Calculated properties

When magnesium-doped tetragonal HfO2 (space group P42/nmc) with Mg on 3.12% of its cation sites and compensating vacancies on 1.56% of its O sites (clamped to the polar phase's (111) plane at +1% biaxial strain, in its own lowest orientation, one quasi-random Hf31MgO63 cell) is calculated with DFT-PBEsol (remark: not checked against measurements; the tetragonal cell is distorted, and is tetragonal only on average), the average high-frequency dielectric constant ε∞ is 5.05. When tetragonal (P42/nmc) ZrO2 with Ga on 3.12% of the cation sites and Nb on 3.12% of the cation sites (stress-free, one quasi-random Zr30GaNbO64 cell) is calculated with DFT (LDA) (remark: not checked against measurements), the average high-frequency dielectric constant ε∞ is 5.61. We ran DFT-PBEsol on P21/c HfO2 co-doped with 6.25% Gd and 3.12% Ce on the cation sublattice, charge-compensated by vacancies on 1.56% of O sites (stress-free, one quasi-random Hf29Gd2CeO63 cell) (remark: not checked against measurements) and found that its average high-frequency dielectric constant ε∞ is 5.01. When t-phase ZrO2 (space group P42/nmc) with 3.12 cation% Ba and 6.25 cation% Ta (stress-free, one quasi-random Zr29Ta2BaO64 cell) is calculated with DFT (LDA) (remark: not checked against measurements), the average high-frequency dielectric constant ε∞ is 5.58. We ran r2SCAN+rVV10 on ZrO2 doped with 12.5% V (cation-site basis) in the polar orthorhombic Pca2_1 phase, with 3.12% cation vacancies (cation-site basis) as charge compensation (stress-free, one quasi-random Zr27V4O64 cell) (remark: not checked against measurements) and found that its average high-frequency dielectric constant ε∞ is 5.26. We ran DFT-HSE06 on (Y,Ce):Hf0.5Zr0.5O2, tetragonal P42/nmc, 6.25% Y plus 3.12% Ce cation-site substitution with compensating vacancies on 1.56% of O sites (stress-free, one quasi-random Zr15Hf14Y2CeO63 cell) (remark: not checked against measurements) and found that its average high-frequency dielectric constant ε∞ is 4.57. We ran DFT (LDA) on t-phase ZrO2 (space group P42/nmc) with 3.12 cation% Mg and 6.25 cation% Ta (stress-free, one quasi-random Zr29Ta2MgO64 cell) (remark: not checked against measurements) and found that its average high-frequency dielectric constant ε∞ is 5.57. When polar orthorhombic (Pca21) Hf0.5Zr0.5O2 with C on 12.5% of the cation sites (stress-free, one quasi-random Hf14Zr14C4O64 cell) is calculated with DFT-HSE06 (remark: not checked against measurements), the average high-frequency dielectric constant ε∞ is 4.24.